Relaxed structures from a DFT study of Au on C's site in C (Fd-3m)

They can include metastable forms and reference structures, such as a clean host or a free molecule. Learned potentials proposed many of the starting structures, and made any amorphous part.

A periodic cell (AuC215, charge -2, net moment 1 μB), relaxed in HSE06:
216
Lattice="0 0 10.6793 0 -10.6793 0 10.6793 0 0" pbc="T T T"
C 3.998 -10.252 0.432
C 0.443 -10.238 0.441
C 7.564 -10.238 0.445
C 2.208 -8.461 0.432
C 5.752 -8.508 0.385
C 9.348 -8.455 0.446
C 0.445 -6.674 0.442
C 3.951 -6.707 0.385
C 7.601 -6.656 0.409
C 2.221 -4.895 0.445
C 5.804 -4.859 0.409
C 9.357 -4.889 0.439
C 0.445 -3.112 0.442
C 4.004 -3.112 0.446
C 7.57 -3.102 0.439
C 2.221 -1.337 0.441
C 5.785 -1.335 0.442
C 9.347 -1.335 0.442
C 4.682 -7.777 1.084
C 6.852 -5.607 1.158
C 3.074 -9.385 1.332
C 6.676 -9.352 1.333
C 10.24 -9.351 1.334
C 1.332 -7.566 1.331
C 8.465 -7.569 1.339
C 3.107 -5.783 1.333
C 10.238 -5.783 1.334
C 1.329 -3.998 1.334
C 4.89 -3.995 1.339
C 8.489 -3.971 1.338
C 3.108 -2.219 1.334
C 6.676 -2.222 1.334
C 10.241 -2.218 1.335
C 1.325 -0.455 1.334
C 8.461 -0.451 1.334
C 4.893 -0.448 1.331
C 2.203 -10.256 2.218
C 9.374 -10.263 2.228
C 5.788 -10.237 2.222
C 0.447 -8.456 2.223
C 3.963 -8.497 2.184
C 2.223 -6.671 2.222
C 9.35 -6.676 2.226
C 0.445 -4.892 2.225
C 7.601 -4.859 2.206
C 2.196 -3.085 2.228
C 5.783 -3.109 2.226
C 9.362 -3.097 2.223
C 0.444 -1.336 2.225
C 4.003 -1.333 2.223
C 7.568 -1.335 2.225
C 7.625 -8.508 2.257
Au 5.747 -6.712 2.263
C 3.951 -4.835 2.257
C 8.508 -9.394 3.11
C 1.334 -9.348 3.113
C 4.901 -9.348 3.108
C 3.111 -7.558 3.108
C 10.241 -7.567 3.117
C 1.332 -5.78 3.116
C 8.465 -5.789 3.119
C 3.065 -3.951 3.11
C 6.67 -3.995 3.119
C 10.238 -4 3.117
C 1.323 -2.211 3.113
C 4.892 -2.218 3.117
C 8.459 -2.222 3.117
C 10.248 -0.457 3.113
C 3.111 -0.446 3.113
C 6.679 -0.448 3.116
C 6.926 -7.777 3.327
C 4.682 -5.534 3.327
C 7.578 -10.252 4.011
C 0.45 -10.237 4.006
C 4.009 -10.232 4
C 2.227 -8.45 4
C 5.825 -8.497 4.047
C 9.367 -8.464 4.014
C 0.447 -6.673 4.006
C 3.963 -6.634 4.047
C 2.208 -4.882 4.011
C 9.348 -4.895 4.005
C 0.442 -3.11 4.007
C 3.996 -3.092 4.014
C 7.564 -3.112 4.005
C 2.222 -1.33 4.006
C 5.786 -1.333 4.006
C 9.35 -1.338 4.007
C 7.625 -6.707 4.058
C 5.752 -4.835 4.058
C 6.678 -9.385 4.935
C 3.119 -9.34 4.89
C 10.245 -9.348 4.899
C 1.334 -7.563 4.898
C 4.901 -7.558 4.898
C 8.508 -7.56 4.944
C 3.074 -5.781 4.935
C 6.676 -5.783 4.903
C 10.24 -5.784 4.901
C 1.328 -3.998 4.899
C 4.899 -3.951 4.944
C 8.454 -4.006 4.895
C 3.111 -2.214 4.899
C 6.676 -2.219 4.901
C 10.234 -2.225 4.896
C 8.461 -0.452 4.899
C 1.338 -0.442 4.895
C 4.896 -0.446 4.898
C 5.791 -10.256 5.806
C 2.228 -10.232 5.782
C 9.349 -10.236 5.786
C 0.45 -8.456 5.787
C 4.009 -8.45 5.783
C 7.578 -8.461 5.802
C 2.203 -6.668 5.806
C 5.788 -6.671 5.787
C 9.374 -6.678 5.813
C 0.443 -4.891 5.789
C 3.998 -4.882 5.802
C 7.564 -4.895 5.789
C 2.223 -3.11 5.786
C 5.781 -3.085 5.813
C 9.344 -3.115 5.785
C 0.446 -1.334 5.785
C 4.003 -1.33 5.787
C 7.569 -1.337 5.789
C 1.338 -9.345 6.672
C 4.896 -9.348 6.675
C 8.461 -9.349 6.682
C 3.111 -7.563 6.675
C 6.679 -7.566 6.678
C 10.248 -7.563 6.687
C 1.325 -5.784 6.685
C 4.894 -5.78 6.678
C 8.461 -5.784 6.68
C 3.11 -3.998 6.682
C 6.676 -3.998 6.68
C 10.233 -4.003 6.675
C 1.334 -2.223 6.675
C 4.896 -2.211 6.687
C 8.456 -2.226 6.675
C 6.676 -0.455 6.685
C 3.115 -0.442 6.672
C 10.236 -0.446 6.675
C 0.446 -10.235 7.563
C 4.003 -10.237 7.559
C 7.569 -10.238 7.566
C 2.222 -8.456 7.559
C 5.786 -8.456 7.562
C 9.35 -8.457 7.567
C 0.444 -6.675 7.566
C 4.003 -6.673 7.562
C 7.568 -6.674 7.565
C 2.221 -4.891 7.566
C 5.785 -4.892 7.565
C 9.347 -4.892 7.565
C 0.445 -3.113 7.565
C 4.002 -3.11 7.567
C 7.567 -3.112 7.565
C 2.224 -1.334 7.563
C 5.785 -1.336 7.566
C 9.346 -1.335 7.565
C 6.676 -9.351 8.448
C 3.111 -9.348 8.443
C 1.323 -7.563 8.441
C 4.892 -7.567 8.447
C 3.108 -5.784 8.448
C 10.241 -5.785 8.448
C 6.674 -2.218 8.448
C 4.896 -0.457 8.441
C 10.234 -9.346 8.455
C 8.459 -7.566 8.451
C 6.676 -5.783 8.451
C 1.334 -4.003 8.455
C 4.893 -4 8.451
C 8.458 -4.001 8.45
C 3.113 -2.225 8.455
C 10.235 -2.224 8.454
C 1.334 -0.446 8.452
C 8.456 -0.446 8.455
C 5.781 -10.263 9.315
C 2.223 -10.236 9.34
C 9.344 -10.235 9.345
C 0.442 -8.457 9.339
C 3.996 -8.464 9.322
C 7.564 -8.455 9.341
C 2.196 -6.678 9.315
C 5.783 -6.676 9.339
C 9.362 -6.673 9.327
C 0.445 -4.892 9.342
C 4.004 -4.895 9.341
C 7.57 -4.889 9.332
C 2.224 -3.115 9.345
C 5.786 -3.097 9.327
C 9.346 -3.114 9.343
C 0.445 -1.335 9.343
C 4.002 -1.338 9.339
C 7.567 -1.335 9.342
C 4.899 -9.394 10.181
C 1.328 -9.349 10.228
C 8.454 -9.345 10.235
C 3.065 -7.56 10.181
C 6.67 -7.569 10.224
C 10.238 -7.566 10.23
C 1.329 -5.784 10.227
C 4.89 -5.789 10.224
C 8.489 -5.788 10.2
C 3.115 -4.006 10.235
C 6.671 -3.971 10.2
C 10.238 -4.001 10.231
C 1.334 -2.226 10.233
C 4.893 -2.222 10.23
C 8.458 -2.221 10.231
C 3.11 -0.452 10.228
C 6.676 -0.451 10.227
C 10.233 -0.446 10.233

A periodic cell (AuC215, charge -1, net moment 2 μB), relaxed in HSE06:
216
Lattice="0 0 10.6793 0 -10.6793 0 10.6793 0 0" pbc="T T T"
C 4.255 -6.924 0.2
C 2.013 -4.683 0.279
C 0.442 -10.237 0.444
C 4.009 -10.241 0.44
C 7.58 -10.25 0.444
C 2.233 -8.464 0.442
C 5.841 -8.511 0.444
C 9.343 -8.459 0.444
C 0.434 -6.671 0.449
C 7.571 -6.679 0.44
C 5.794 -4.903 0.442
C 9.339 -4.892 0.443
C 0.397 -3.067 0.449
C 4.001 -3.104 0.449
C 7.567 -3.111 0.444
C 2.222 -1.329 0.443
C 5.79 -1.334 0.444
C 9.335 -1.325 0.445
C 6.706 -9.376 1.329
C 10.217 -9.362 1.337
C 3.117 -9.35 1.333
C 4.961 -7.63 1.295
C 8.456 -7.568 1.334
Au 3.157 -5.827 1.287
C 6.68 -5.787 1.333
C 10.227 -5.782 1.337
C 8.453 -4.002 1.335
C 1.277 -3.947 1.319
C 3.112 -2.217 1.337
C 6.693 -2.207 1.337
C 10.209 -2.2 1.334
C 1.332 -0.443 1.335
C 4.898 -0.446 1.334
C 8.457 -0.447 1.334
C 1.292 -7.601 1.36
C 4.931 -3.962 1.359
C 2.224 -10.236 2.226
C 5.792 -10.24 2.224
C 9.337 -10.242 2.225
C 0.408 -8.489 2.227
C 4.009 -8.464 2.217
C 7.57 -8.462 2.224
C 5.794 -6.678 2.217
C 9.339 -6.676 2.228
C 0.429 -4.89 2.229
C 7.567 -4.893 2.226
C 2.22 -3.098 2.229
C 5.82 -3.078 2.226
C 9.338 -3.108 2.227
C 0.438 -1.328 2.227
C 4.006 -1.33 2.228
C 7.573 -1.327 2.225
C 2.017 -6.842 2.432
C 4.172 -4.687 2.432
C 1.328 -9.357 3.122
C 4.895 -9.347 3.112
C 8.453 -9.348 3.117
C 6.677 -7.565 3.112
C 10.217 -7.57 3.125
C 8.453 -5.784 3.117
C 6.688 -3.997 3.122
C 10.227 -4.002 3.118
C 1.332 -2.218 3.118
C 4.9 -2.208 3.125
C 8.454 -2.221 3.118
C 3.114 -0.443 3.117
C 6.678 -0.444 3.117
C 10.231 -0.445 3.118
C 3.09 -7.6 3.157
C 1.279 -5.801 3.17
C 4.931 -5.76 3.157
C 3.131 -3.949 3.17
C 0.44 -10.239 4.009
C 4.006 -10.237 4.008
C 7.564 -10.234 4.005
C 2.223 -8.489 4.041
C 5.784 -8.454 4.001
C 9.338 -8.459 4.009
C 4.001 -6.671 4.015
C 7.567 -6.676 4.008
C 2.221 -4.891 4.02
C 5.819 -4.893 4.041
C 9.338 -4.893 4.011
C 0.443 -3.113 4.006
C 7.569 -3.11 4.009
C 2.223 -1.328 4.011
C 5.789 -1.328 4.009
C 9.344 -1.334 4.007
C 0.399 -6.671 4.051
C 4.001 -3.069 4.051
C 3.112 -9.362 4.912
C 6.675 -9.345 4.892
C 10.232 -9.346 4.897
C 1.325 -7.57 4.912
C 4.894 -7.564 4.895
C 8.452 -7.567 4.897
C 3.112 -5.782 4.902
C 6.692 -5.782 4.912
C 10.21 -5.786 4.919
C 1.332 -4.002 4.901
C 4.9 -3.995 4.912
C 8.454 -4.002 4.899
C 3.116 -2.201 4.919
C 6.676 -2.222 4.897
C 10.233 -2.224 4.896
C 1.332 -0.445 4.899
C 4.897 -0.443 4.897
C 8.454 -0.445 4.896
C 2.225 -10.242 5.792
C 5.787 -10.235 5.782
C 9.344 -10.235 5.785
C 0.441 -8.458 5.792
C 4.006 -8.459 5.786
C 7.565 -8.457 5.782
C 2.222 -6.676 5.79
C 5.789 -6.676 5.786
C 9.335 -6.674 5.794
C 0.439 -4.893 5.791
C 4.006 -4.892 5.79
C 7.572 -4.895 5.792
C 2.223 -3.108 5.791
C 5.789 -3.111 5.792
C 9.344 -3.113 5.785
C 0.443 -1.334 5.785
C 4.004 -1.326 5.794
C 7.565 -1.334 5.785
C 4.899 -9.35 6.669
C 1.333 -9.347 6.676
C 8.456 -9.346 6.674
C 3.116 -7.567 6.673
C 6.68 -7.569 6.669
C 10.232 -7.567 6.677
C 1.332 -5.784 6.676
C 4.898 -5.785 6.673
C 8.457 -5.785 6.672
C 3.114 -4.002 6.676
C 6.678 -4.003 6.676
C 10.231 -4.002 6.674
C 1.332 -2.221 6.674
C 4.897 -2.222 6.677
C 8.454 -2.224 6.675
C 3.116 -0.447 6.672
C 6.676 -0.446 6.674
C 10.234 -0.445 6.675
C 4.006 -10.249 7.549
C 7.58 -6.675 7.549
C 0.445 -10.234 7.565
C 7.567 -10.237 7.562
C 2.226 -8.461 7.559
C 5.792 -8.462 7.552
C 9.347 -8.456 7.564
C 0.442 -6.675 7.562
C 4.009 -6.679 7.558
C 2.223 -4.893 7.563
C 5.792 -4.896 7.559
C 9.337 -4.895 7.556
C 0.44 -3.11 7.56
C 4.006 -3.112 7.562
C 7.564 -3.115 7.565
C 2.225 -1.327 7.556
C 5.787 -1.338 7.564
C 9.344 -1.334 7.564
C 3.121 -9.375 8.424
C 6.68 -9.349 8.45
C 4.908 -7.578 8.431
C 8.461 -7.568 8.449
C 6.705 -5.791 8.424
C 10.217 -5.782 8.436
C 1.327 -3.997 8.441
C 3.112 -2.207 8.436
C 4.899 -0.451 8.449
C 10.237 -9.344 8.454
C 1.338 -7.564 8.452
C 3.117 -5.787 8.45
C 4.895 -4.007 8.452
C 8.453 -4.003 8.451
C 6.675 -2.227 8.454
C 10.232 -2.222 8.453
C 1.333 -0.444 8.451
C 8.456 -0.446 8.453
C 2.226 -10.24 9.337
C 5.792 -10.247 9.337
C 9.347 -10.235 9.342
C 0.448 -8.453 9.345
C 4.007 -8.51 9.289
C 7.577 -8.462 9.337
C 2.233 -6.677 9.336
C 5.84 -6.677 9.289
C 9.343 -6.676 9.34
C 0.408 -4.893 9.309
C 4.008 -4.903 9.336
C 7.57 -4.896 9.337
C 2.223 -3.077 9.31
C 5.784 -3.118 9.345
C 9.337 -3.11 9.34
C 0.44 -1.328 9.34
C 4.006 -1.333 9.34
C 7.565 -1.338 9.342
C 4.908 -9.369 10.221
C 8.461 -9.35 10.23
C 1.338 -9.347 10.234
C 3.155 -7.629 10.171
C 6.699 -7.578 10.221
C 10.234 -7.564 10.235
C 1.291 -5.759 10.199
C 4.959 -5.825 10.171
C 8.456 -5.785 10.231
C 3.089 -3.961 10.199
C 6.677 -4.007 10.234
C 10.217 -3.994 10.229
C 1.324 -2.207 10.229
C 4.894 -2.224 10.235
C 8.452 -2.222 10.232
C 6.681 -0.451 10.23
C 3.116 -0.446 10.231
C 10.232 -0.443 10.232

A periodic cell (AuC215, net moment 3 μB), relaxed in HSE06:
216
Lattice="0 0 10.6793 0 -10.6793 0 10.6793 0 0" pbc="T T T"
C 4.214 -6.883 0.236
C 2.016 -4.686 0.236
C 0.44 -10.238 0.444
C 4.008 -10.24 0.442
C 7.574 -10.244 0.444
C 2.226 -8.468 0.446
C 5.828 -8.497 0.442
C 9.34 -8.46 0.444
C 0.431 -6.673 0.446
C 7.57 -6.678 0.442
C 5.799 -4.896 0.446
C 9.339 -4.892 0.442
C 0.402 -3.072 0.442
C 4.004 -3.101 0.446
C 7.569 -3.11 0.444
C 2.222 -1.329 0.442
C 5.79 -1.331 0.444
C 9.335 -1.326 0.444
C 3.115 -9.353 1.335
C 6.696 -9.366 1.333
C 10.213 -9.366 1.337
C 4.945 -7.615 1.313
C 8.455 -7.568 1.335
Au 3.115 -5.785 1.335
C 6.683 -5.785 1.335
C 10.226 -5.785 1.335
C 1.285 -3.954 1.313
C 8.455 -4.002 1.335
C 3.115 -2.216 1.335
C 6.696 -2.204 1.337
C 10.213 -2.204 1.333
C 1.332 -0.445 1.335
C 4.898 -0.445 1.335
C 8.455 -0.445 1.335
C 1.285 -7.615 1.356
C 4.945 -3.954 1.356
C 2.222 -10.24 2.228
C 5.79 -10.238 2.225
C 9.335 -10.244 2.225
C 0.402 -8.497 2.228
C 4.004 -8.468 2.224
C 7.569 -8.46 2.225
C 5.799 -6.673 2.224
C 9.339 -6.678 2.228
C 0.431 -4.896 2.224
C 7.57 -4.892 2.228
C 2.226 -3.101 2.224
C 5.828 -3.072 2.228
C 9.34 -3.11 2.225
C 0.44 -1.331 2.225
C 4.008 -1.329 2.228
C 7.574 -1.326 2.225
C 2.016 -6.883 2.434
C 4.214 -4.686 2.434
C 1.326 -9.363 3.124
C 4.896 -9.348 3.116
C 8.452 -9.349 3.118
C 6.679 -7.566 3.116
C 10.216 -7.574 3.124
C 8.455 -5.785 3.118
C 6.693 -3.995 3.124
C 10.231 -4.004 3.116
C 1.334 -2.221 3.116
C 4.904 -2.206 3.124
C 8.457 -2.221 3.118
C 3.115 -0.445 3.118
C 6.679 -0.443 3.118
C 10.23 -0.447 3.118
C 3.093 -7.615 3.165
C 1.285 -5.806 3.165
C 4.945 -5.763 3.165
C 3.136 -3.954 3.165
C 0.439 -10.243 4.01
C 4.006 -10.238 4.01
C 7.564 -10.234 4.006
C 2.222 -8.497 4.047
C 5.784 -8.454 4.004
C 9.336 -8.46 4.01
C 0.402 -6.678 4.047
C 4.004 -6.673 4.018
C 7.569 -6.675 4.01
C 2.226 -4.896 4.018
C 5.828 -4.891 4.047
C 9.34 -4.894 4.01
C 0.445 -3.115 4.004
C 4.008 -3.072 4.047
C 7.573 -3.109 4.01
C 2.224 -1.331 4.01
C 5.79 -1.327 4.01
C 9.345 -1.335 4.006
C 3.113 -9.366 4.916
C 6.675 -9.345 4.895
C 10.231 -9.348 4.898
C 1.326 -7.574 4.913
C 4.896 -7.566 4.899
C 8.452 -7.568 4.899
C 3.115 -5.785 4.903
C 6.696 -5.783 4.916
C 10.213 -5.787 4.916
C 1.334 -4.004 4.899
C 4.904 -3.995 4.913
C 8.457 -4.002 4.899
C 3.117 -2.204 4.916
C 6.678 -2.222 4.898
C 10.234 -2.225 4.895
C 1.332 -0.447 4.899
C 4.898 -0.443 4.899
C 8.455 -0.445 4.896
C 2.224 -10.244 5.794
C 5.787 -10.234 5.784
C 9.343 -10.236 5.786
C 0.439 -8.46 5.793
C 4.006 -8.46 5.789
C 7.564 -8.456 5.784
C 2.222 -6.678 5.79
C 5.79 -6.675 5.789
C 9.335 -6.675 5.794
C 0.44 -4.894 5.789
C 4.008 -4.892 5.79
C 7.574 -4.894 5.794
C 2.224 -3.11 5.789
C 5.79 -3.109 5.793
C 9.345 -3.113 5.784
C 0.443 -1.335 5.784
C 4.006 -1.326 5.794
C 7.566 -1.334 5.786
C 1.332 -9.349 6.677
C 4.898 -9.349 6.672
C 8.455 -9.346 6.675
C 3.115 -7.568 6.675
C 6.679 -7.568 6.672
C 10.23 -7.568 6.677
C 1.332 -5.785 6.675
C 4.898 -5.785 6.675
C 8.455 -5.785 6.675
C 3.115 -4.002 6.675
C 6.679 -4.002 6.677
C 10.23 -4.002 6.672
C 1.332 -2.221 6.672
C 4.898 -2.221 6.677
C 8.455 -2.223 6.675
C 3.115 -0.445 6.675
C 6.676 -0.445 6.675
C 10.233 -0.445 6.675
C 0.443 -10.234 7.565
C 4.006 -10.244 7.555
C 7.566 -10.236 7.563
C 2.224 -8.46 7.56
C 5.79 -8.46 7.556
C 9.345 -8.456 7.565
C 0.44 -6.675 7.56
C 4.008 -6.678 7.559
C 7.574 -6.675 7.555
C 2.222 -4.892 7.559
C 5.79 -4.894 7.56
C 9.335 -4.894 7.555
C 0.439 -3.109 7.556
C 4.006 -3.11 7.56
C 7.564 -3.113 7.565
C 2.224 -1.326 7.555
C 5.787 -1.335 7.565
C 9.343 -1.334 7.563
C 3.117 -9.366 8.433
C 4.904 -7.574 8.436
C 3.115 -5.785 8.446
C 6.696 -5.787 8.433
C 10.213 -5.783 8.433
C 1.326 -3.995 8.436
C 3.113 -2.204 8.433
C 6.678 -9.348 8.451
C 10.234 -9.345 8.454
C 1.334 -7.566 8.45
C 8.457 -7.568 8.45
C 4.896 -4.004 8.45
C 8.452 -4.002 8.45
C 6.675 -2.225 8.454
C 10.231 -2.222 8.451
C 1.332 -0.443 8.45
C 4.898 -0.447 8.45
C 8.455 -0.445 8.453
C 2.224 -10.238 9.339
C 5.79 -10.243 9.339
C 9.345 -10.234 9.343
C 0.445 -8.454 9.345
C 4.008 -8.497 9.302
C 7.573 -8.46 9.339
C 2.226 -6.673 9.331
C 5.828 -6.678 9.302
C 9.34 -6.675 9.339
C 0.402 -4.891 9.302
C 4.004 -4.896 9.331
C 7.569 -4.894 9.339
C 2.222 -3.072 9.302
C 5.784 -3.115 9.345
C 9.336 -3.109 9.339
C 0.439 -1.327 9.339
C 4.006 -1.331 9.339
C 7.564 -1.335 9.343
C 4.904 -9.363 10.225
C 1.334 -9.348 10.233
C 8.457 -9.349 10.231
C 3.136 -7.615 10.184
C 6.693 -7.574 10.225
C 10.231 -7.566 10.233
C 1.284 -5.763 10.184
C 4.945 -5.806 10.184
C 8.455 -5.785 10.231
C 3.093 -3.954 10.184
C 6.679 -4.004 10.233
C 10.216 -3.995 10.225
C 1.326 -2.206 10.225
C 4.896 -2.221 10.233
C 8.452 -2.221 10.231
C 3.115 -0.445 10.231
C 6.679 -0.447 10.231
C 10.23 -0.443 10.231

A periodic cell (AuC215, charge +1, net moment 2 μB), relaxed in HSE06:
216
Lattice="0 0 10.6793 0 -10.6793 0 10.6793 0 0" pbc="T T T"
C 2.02 -4.69 0.198
C 4.165 -6.834 0.285
C 0.438 -10.24 0.444
C 4.006 -10.239 0.444
C 7.569 -10.239 0.444
C 5.814 -8.484 0.439
C 9.338 -8.46 0.444
C 0.428 -6.676 0.444
C 7.569 -6.676 0.444
C 9.339 -4.892 0.44
C 0.407 -3.077 0.432
C 4.006 -3.098 0.444
C 7.57 -3.108 0.444
C 2.222 -1.329 0.44
C 5.791 -1.329 0.444
C 9.336 -1.326 0.443
C 2.22 -8.473 0.45
C 5.803 -4.89 0.45
C 3.113 -9.356 1.337
C 6.687 -9.357 1.336
C 10.21 -9.369 1.336
C 4.927 -7.597 1.331
C 8.453 -7.568 1.335
C 6.686 -5.783 1.337
C 10.225 -5.788 1.332
C 1.291 -3.961 1.31
C 8.456 -4.001 1.334
C 3.118 -2.215 1.332
C 6.699 -2.201 1.336
C 10.217 -2.208 1.331
C 1.332 -0.447 1.334
C 4.898 -0.444 1.335
C 8.453 -0.444 1.335
C 1.278 -7.628 1.353
Au 3.072 -5.742 1.378
C 4.958 -3.948 1.353
C 2.221 -10.243 2.229
C 5.789 -10.237 2.227
C 9.334 -10.245 2.226
C 0.397 -8.505 2.231
C 4 -8.473 2.23
C 7.567 -8.459 2.227
C 5.803 -6.67 2.23
C 9.339 -6.679 2.228
C 0.432 -4.901 2.218
C 7.574 -4.891 2.229
C 2.231 -3.102 2.218
C 5.835 -3.067 2.231
C 9.343 -3.111 2.224
C 0.441 -1.334 2.224
C 4.009 -1.329 2.228
C 7.576 -1.324 2.226
C 2.021 -6.921 2.429
C 4.251 -4.69 2.429
C 1.324 -9.368 3.126
C 4.897 -9.35 3.119
C 8.451 -9.35 3.118
C 6.68 -7.567 3.119
C 10.215 -7.579 3.123
C 8.456 -5.786 3.118
C 6.699 -3.994 3.126
C 10.233 -4.006 3.114
C 1.336 -2.224 3.114
C 4.909 -2.205 3.123
C 8.46 -2.221 3.117
C 10.23 -0.45 3.117
C 3.116 -0.447 3.118
C 6.68 -0.442 3.118
C 3.096 -7.628 3.172
C 1.291 -5.809 3.158
C 4.958 -5.766 3.172
C 3.14 -3.961 3.158
C 0.439 -10.247 4.011
C 4.006 -10.24 4.012
C 7.564 -10.234 4.008
C 5.785 -8.455 4.007
C 9.335 -8.462 4.012
C 0.407 -6.688 4.043
C 4.006 -6.676 4.022
C 7.57 -6.675 4.012
C 2.231 -4.901 4.017
C 9.343 -4.896 4.008
C 0.448 -3.117 4.002
C 4.018 -3.077 4.043
C 7.577 -3.108 4.011
C 2.226 -1.334 4.008
C 5.793 -1.326 4.012
C 9.346 -1.336 4.006
C 2.219 -8.505 4.053
C 5.835 -4.889 4.053
C 3.113 -9.369 4.919
C 10.231 -9.35 4.899
C 6.675 -9.345 4.897
C 1.327 -7.579 4.914
C 4.897 -7.567 4.901
C 8.452 -7.569 4.9
C 3.118 -5.788 4.904
C 6.699 -5.783 4.919
C 10.217 -5.788 4.912
C 1.336 -4.006 4.896
C 4.909 -3.996 4.914
C 8.46 -4.002 4.899
C 3.118 -2.208 4.912
C 6.68 -2.221 4.899
C 10.236 -2.226 4.894
C 1.332 -0.45 4.899
C 4.899 -0.443 4.9
C 8.455 -0.446 4.896
C 2.224 -10.245 5.795
C 5.786 -10.233 5.787
C 9.343 -10.237 5.787
C 0.438 -8.462 5.794
C 4.005 -8.46 5.791
C 7.564 -8.456 5.787
C 2.222 -6.679 5.79
C 5.791 -6.675 5.791
C 9.336 -6.677 5.793
C 0.441 -4.896 5.786
C 4.009 -4.892 5.79
C 7.576 -4.894 5.795
C 2.226 -3.111 5.786
C 5.793 -3.108 5.794
C 9.346 -3.113 5.783
C 0.444 -1.336 5.783
C 4.007 -1.326 5.793
C 7.567 -1.333 5.787
C 1.331 -9.35 6.678
C 4.897 -9.347 6.676
C 8.454 -9.346 6.676
C 3.115 -7.568 6.676
C 6.677 -7.567 6.676
C 10.229 -7.569 6.677
C 1.332 -5.786 6.673
C 4.898 -5.784 6.676
C 8.453 -5.784 6.676
C 3.116 -4.001 6.673
C 6.68 -4.001 6.678
C 10.23 -4.002 6.669
C 1.332 -2.221 6.669
C 4.899 -2.22 6.677
C 8.455 -2.223 6.674
C 3.114 -0.444 6.676
C 6.676 -0.444 6.676
C 10.233 -0.446 6.674
C 0.442 -10.234 7.565
C 4.006 -10.239 7.56
C 7.565 -10.235 7.564
C 2.223 -8.459 7.562
C 5.789 -8.459 7.56
C 9.343 -8.456 7.566
C 0.438 -6.675 7.559
C 4.006 -6.676 7.56
C 7.569 -6.675 7.56
C 2.221 -4.891 7.556
C 5.789 -4.893 7.562
C 9.334 -4.894 7.554
C 0.439 -3.108 7.552
C 4.006 -3.108 7.559
C 7.564 -3.112 7.565
C 2.224 -1.324 7.554
C 5.786 -1.333 7.566
C 9.343 -1.333 7.562
C 3.113 -9.357 8.442
C 1.331 -7.567 8.449
C 4.9 -7.57 8.442
C 3.113 -5.783 8.443
C 6.687 -5.783 8.442
C 10.21 -5.783 8.43
C 1.324 -3.994 8.43
C 4.897 -4.001 8.449
C 8.451 -4.001 8.449
C 3.113 -2.201 8.43
C 10.231 -2.221 8.449
C 1.331 -0.442 8.449
C 6.676 -9.346 8.453
C 10.232 -9.345 8.454
C 8.454 -7.567 8.452
C 6.675 -2.223 8.454
C 4.897 -0.444 8.452
C 8.454 -0.444 8.453
C 2.223 -10.237 9.34
C 5.789 -10.239 9.34
C 9.343 -10.233 9.343
C 0.443 -8.455 9.344
C 4.011 -8.484 9.315
C 7.569 -8.459 9.34
C 2.22 -6.67 9.326
C 5.814 -6.681 9.315
C 9.338 -6.675 9.338
C 0.397 -4.889 9.294
C 4 -4.89 9.326
C 7.567 -4.893 9.34
C 2.219 -3.067 9.294
C 5.785 -3.113 9.344
C 9.335 -3.108 9.337
C 0.438 -1.326 9.337
C 4.005 -1.329 9.338
C 7.564 -1.333 9.343
C 1.331 -9.35 10.232
C 4.9 -9.357 10.229
C 8.454 -9.347 10.232
C 3.119 -7.597 10.202
C 6.687 -7.57 10.229
C 10.228 -7.567 10.232
C 1.278 -5.766 10.171
C 4.927 -5.789 10.202
C 8.453 -5.784 10.231
C 6.68 -4.001 10.232
C 10.215 -3.996 10.22
C 3.096 -3.948 10.171
C 1.327 -2.205 10.22
C 4.897 -2.218 10.232
C 8.452 -2.22 10.23
C 3.115 -0.444 10.231
C 6.677 -0.444 10.232
C 10.229 -0.443 10.23
